First-principles data

With r²SCAN, we obtain for sigma-5 (310)[001] symmetric tilt grain boundary in fcc Ir with B impurity (most stable interstitial site, one solute atom per 0.94 nm²) (remark: this method missed its lab check) a ΔE$_{seg}$ from a bulk Ir interstitial site (negative = attractive) of -1.77 eV.